r2SCAN meta-GGA predicts that ZnMg2O3 (space group P-3m1) has an epitaxial strain on 4H-SiC(0001) at the optimal symmetry-conserving lattice match of 2.9 %, a smallest commensurate supercell area on 4H-SiC(0001) with strain ≤ 2% of 98 Å², a lattice mismatch strain on 4H-SiC(0001) (best simple match that preserves symmetry) of 2.9 % and an epitaxial strain on 4H-SiC(0001) at the optimal simple lattice match of 2.9 %.